Computed values

Crystal; Symmetry; Case; Functional; Remark; Result
GaAs; F-43m; substitutional Zn on the Ga site at the Ga core of a Lomer dislocation, Burgers vector 1/2⟨110⟩, line along ⟨110⟩, glide plane (001), core structure: 5/7 ring, one defect per 16.0 Å of line; HSE06 on r2SCAN geometries; "not checked against measurements; includes the potential of a charged line, which depends on the cell; the crystal between the cell's cores is strongly sheared"; transition level above the bulk valence band (+1/-1, at the core) 0.43 eV
BAs; F-43m; substitutional P on the B site at the As-core 90° Shockley partial, Burgers vector 1/6⟨112⟩, line along ⟨110⟩, glide plane (111), core structure: glide set, with the double-period reconstruction, one defect per 13.5 Å of line; r²SCAN; not checked against measurements; "transition level above the bulk valence band (+2/+1, in the bulk) 0.65 eV; transition level above the bulk valence band (+1/0, in the bulk) 1.06 eV"
InP; F-43m; substitutional Ge on the P site at the In-core 30° Shockley partial, Burgers vector 1/6⟨112⟩, line along ⟨110⟩, glide plane (111), core structure: glide set, with its core atoms paired along the line, one defect per 16.7 Å of line; HSE06 on r2SCAN geometries; "not checked against measurements; includes the potential of a charged line, which depends on the cell"; transition level above the bulk valence band (+1/-1, at the core) 1.08 eV
SiC; F-43m; F on C's site at the Si core of the Lomer edge dislocation, Burgers vector 1/2⟨110⟩, line along ⟨110⟩, glide plane (001), core structure: 5/7 ring, one defect per 12.3 Å of line; r²SCAN; "not checked against measurements; an electronic state is unsure; the crystal between the cell's cores is strongly sheared"; "transition level above the bulk valence band (+3/+1, at the core) 0.48 eV; transition level above the bulk valence band (+1/0, at the core) 1.37 eV; transition level above the bulk valence band (+3/+2, in the bulk) 0.66 eV; transition level above the bulk valence band (+2/+1, in the bulk) 0.87 eV"
GaN; P63mc; Cu on Ga's site at the threading edge (a-type) dislocation, Burgers vector 1/3⟨11-20⟩, line along [0001], glide plane (1-100), core structure: 5/7 ring, one defect per 10.4 Å of line; r²SCAN; not checked against measurements; "transition level above the bulk valence band (+1/0, in the bulk) 0.19 eV; transition level above the bulk valence band (0/-1, in the bulk) 0.92 eV; transition level above the bulk valence band (-1/-2, in the bulk) 2.29 eV"
AlN; P63mc; interstitial Mg at the perfect basal screw dislocation, Burgers vector 1/3⟨11-20⟩, line along ⟨11-20⟩, core structure: shuffle set, in the middle of a six-membered ring, one defect per 12.4 Å of line; r²SCAN; not checked against measurements; "transition level above the bulk valence band (+2/+1, at the core) 1.63 eV; transition level above the bulk valence band (+1/0, at the core) 2.48 eV; transition level above the bulk valence band (0/-1, at the core) 4.32 eV; transition level above the bulk valence band (+2/0, in the bulk) 4.27 eV; transition level above the bulk valence band (0/-2, in the bulk) 4.89 eV"
ZnTe; F-43m; sodium interstitial at the Te-core 30-degree Shockley partial, Burgers vector 1/6⟨112⟩, line direction ⟨110⟩, glide plane (111), lowest-energy core found, one defect per 17.3 Å of line; HSE06 on r2SCAN geometries; "not checked against measurements; includes the potential of a charged line, which depends on the cell"; "transition level above the bulk valence band (+3/+2, at the core) 0.63 eV; transition level above the bulk valence band (+2/+1, at the core) 0.74 eV"
ZnSe; F-43m; zinc vacancy in the core of the 30° Zn-core Shockley partial, Burgers vector 1/6⟨112⟩, line along ⟨110⟩, glide plane (111), core structure: glide set, unreconstructed, one defect per 16.0 Å of line; r²SCAN; not checked against measurements; "transition level above the bulk valence band (0/-1, in the bulk) 0.16 eV; transition level above the bulk valence band (-1/-2, in the bulk) 0.46 eV"